DFT results

| Formula | Space group | System | Functional | Remark | Result |
|---|---|---|---|---|---|
| Ca2CuGaRh | Imm2 | - | r2SCAN meta-GGA | - | E_f -0.5 eV/atom |
| Al3Co4Ge | P4/mmm | - | DFT (PBEsol) | without LO-TO splitting | highest-frequency Γ mode without LO–TO splitting 385 cm⁻¹ |
| MgOSc2Y | P4/mmm | - | r2SCAN meta-GGA | - | electronic density of states near the Fermi level (within about 0.2 eV) 0.567 states/eV per atom; ħω_p (directional average) 2.934 eV; intraband plasma frequency ω_p (E ∥ ab) 2.874 eV; Drude plasma frequency for light polarized along c 3.051 eV; orientation-averaged ρλ product 19.77 10⁻¹⁶ Ω m²; bulk resistivity × MFP, basal plane 20.40 10⁻¹⁶ Ω m² |
| Cu2GeS4 | I-42m | - | DFT (PBEsol) | - | density 4.178 g/cm³; mean nearest-neighbour (NN) spacing 2.230 angstrom; a-axis lattice constant 5.062 angstrom; lattice constant c 10.17 angstrom; mean distance d_avg of the 4 nearest atoms from the Cu site 2.227 angstrom |
| HfSi2Ta | P4/mmm | with the lattice vectors of HfTaAl2 | HSE06 hybrid DFT | - | calculated bandgap 0.0 eV |
| N2ScV2 | Immm | - | r2SCAN meta-GGA | - | room-temperature resistivity 24 μΩ·cm |
| AgZn5 | P-62m | - | MS2 | - | electronic density of states near the Fermi level (within about 0.4 eV) 0.180 states/eV per atom |
| Au5Ag | Cmmm | -0.5% uniaxial strain along [010] | EAM (force field) | - | frequency of the lowest Γ-point optical mode (negative values denote imaginary frequencies) 72.05 cm⁻¹ |